Formula; Space group; System; Theory; Result
CuAu-ordered GaAlN2; P-4m2; -; PBE; calculated direct band gap 2.614 eV
ZrGeSiO6; P2; at 10 GPa; HSE06@PBE; calculated direct band gap 6.599 eV
LiLa4AuO8; No. 65; -; vdW-DF-cx; m_e* 0.58 m_0
MoSeTe; -; atomically thin sheet, under an in-plane biaxial strain of +1.2%; GLLB-SC; hole effective mass (harmonic mean over directions) 0.586 m_0